Simulation summary

Formula; Space group; Method; Result
NH4NaLi2(SO4)2; C2, No. 5; r2SCAN; "Bader volume averaged over Na sites 9.0 Å3; Bader volume averaged over Li sites 3.0 Å3; Bader volume averaged over N sites 16.0 Å3; Bader volume averaged over H sites 2.7 Å3; Bader volume averaged over S sites 3.5 Å3; Bader volume averaged over O sites 17.2 Å3"
Ba4GaON3; Pbca, No. 61; r2SCAN; "Bader volume averaged over Ba sites 25.5 Å3; Bader volume averaged over Ga sites 13.5 Å3; Bader volume averaged over O sites 20.3 Å3; Bader volume averaged over N sites 18.5 Å3"
K3Sm2SbTe6; C2/m; r2SCAN+rVV10; "Bader volume averaged over K sites 22.4 Å3; Bader volume averaged over Sm sites 20.3 Å3; Bader volume averaged over Sb sites 25.1 Å3; Bader volume averaged over Te sites 49.4 Å3"
TaRh2Pt4; C2/m, No. 12; r2SCAN; "Bader volume averaged over Ta sites 11.7 Å3; Bader volume averaged over Rh sites 14.4 Å3; Bader volume averaged over Pt sites 16.2 Å3"
PdAgAu; C2; r2SCAN; "Bader volume averaged over Pd sites 16.0 Å3; Bader volume averaged over Ag sites 15.2 Å3; Bader volume averaged over Au sites 18.1 Å3"
YPd14Bi; P4/mmm, No. 123; r2SCAN; "Bader volume averaged over Y sites 12.8 Å3; Bader volume averaged over Pd sites 16.1 Å3; Bader volume averaged over Bi sites 18.1 Å3"
C18H26N6O10; P-1, No. 2; r2SCAN+rVV10; "Bader volume averaged over C sites 7.7 Å3; Bader volume averaged over H sites 4.5 Å3; Bader volume averaged over O sites 16.8 Å3; Bader volume averaged over N sites 11.3 Å3"
MgZr; P4/nmm, No. 129; r2SCAN; "Bader volume averaged over Mg sites 18.6 Å3; Bader volume averaged over Zr sites 27.2 Å3"
Fr5NaI6; C2/m; r2SCAN+rVV10; "Bader volume averaged over Fr sites 47.3 Å3; Bader volume averaged over Na sites 11.9 Å3; Bader volume averaged over I sites 63.1 Å3"
Cs3Ag2CdCl9; P-3m1, No. 164; r2SCAN+rVV10; "Bader volume averaged over Cs sites 35.4 Å3; Bader volume averaged over Ag sites 15.8 Å3; Bader volume averaged over Cd sites 15.2 Å3; Bader volume averaged over Cl sites 28.3 Å3"
Ti6Ru7Al16; Fm-3m; r2SCAN; "Bader volume averaged over Ti sites 12.8 Å3; Bader volume averaged over Ru sites 33.4 Å3; Bader volume averaged over Al sites 8.1 Å3"
Mg6CuIn; I4/mmm, No. 139; r2SCAN; "Bader volume averaged over Mg sites 16.2 Å3; Bader volume averaged over Cu sites 27.9 Å3; Bader volume averaged over In sites 40.6 Å3"
Ra2CdSb2; Ibam; r2SCAN+rVV10; "Bader volume averaged over Ra sites 36.1 Å3; Bader volume averaged over Cd sites 22.6 Å3; Bader volume averaged over Sb sites 52.9 Å3"
Pb2SeI2; R-3m, No. 166; r2SCAN+rVV10; "Bader volume averaged over Pb sites 26.2 Å3; Bader volume averaged over Se sites 33.2 Å3; Bader volume averaged over I sites 48.1 Å3"
FrLiMgSe2; I-4m2, No. 119; r2SCAN+rVV10; "Bader volume averaged over Fr sites 41.5 Å3; Bader volume averaged over Li sites 3.6 Å3; Bader volume averaged over Mg sites 6.6 Å3; Bader volume averaged over Se sites 44.0 Å3"
Ca2Pt2ZnSn3; Cm, No. 8; r2SCAN; "Bader volume averaged over Ca sites 14.0 Å3; Bader volume averaged over Pt sites 26.8 Å3; Bader volume averaged over Zn sites 17.3 Å3; Bader volume averaged over Sn sites 25.1 Å3"
Na3CdIn3Br8; R-3m, No. 166; r2SCAN+rVV10; "Bader volume averaged over Na sites 9.6 Å3; Bader volume averaged over Cd sites 17.2 Å3; Bader volume averaged over In sites 31.5 Å3; Bader volume averaged over Br sites 39.4 Å3"
Cu2Se3; Fdd2; r2SCAN; "Bader volume averaged over Cu sites 13.9 Å3; Bader volume averaged over Se sites 26.0 Å3"
LiNpVO6; P-1; r2SCAN+U; "Bader volume averaged over Li sites 3.4 Å3; Bader volume averaged over Np sites 14.9 Å3; Bader volume averaged over V sites 7.5 Å3; Bader volume averaged over O sites 17.0 Å3"
Sr5Cu3; I4/mcm; r2SCAN; "Bader volume averaged over Sr sites 26.3 Å3; Bader volume averaged over Cu sites 42.9 Å3"
Ag3Sn4Te8; C2/m; r2SCAN+rVV10; "Bader volume averaged over Ag sites 20.6 Å3; Bader volume averaged over Sn sites 22.4 Å3; Bader volume averaged over Te sites 35.0 Å3"
Ca(H2PO2)2; C2/c, No. 15; r2SCAN+rVV10; "Bader volume averaged over Ca sites 12.0 Å3; Bader volume averaged over H sites 10.0 Å3; Bader volume averaged over P sites 4.8 Å3; Bader volume averaged over O sites 18.1 Å3"
Sr2AuGa4Al3; P-4m2, No. 115; r2SCAN; "Bader volume averaged over Sr sites 19.2 Å3; Bader volume averaged over Au sites 27.3 Å3; Bader volume averaged over Ga sites 25.7 Å3; Bader volume averaged over Al sites 14.3 Å3"
Ba6Sr2RhPt; Fm-3m, No. 225; r2SCAN; "Bader volume averaged over Ba sites 40.9 Å3; Bader volume averaged over Sr sites 83.0 Å3; Bader volume averaged over Rh sites 44.6 Å3; Bader volume averaged over Pt sites 45.1 Å3"